[GFN1-xTB (tight binding)] Ge9Sn2C [Cm] (remark: doubtful: the cell and its end members may not have kept one structure): excess enthalpy over a mechanical mixture of P3m1 Ge3Sn and P3m1 Ge3C = -46.32 meV atom⁻¹
[PBEsol] Ge6SnC [Cm] (remark: doubtful: the cell and its end members may not have kept one structure): excess enthalpy over a mechanical mixture of P3m1 Ge3Sn and P3m1 Ge3C = 11.9 meV atom⁻¹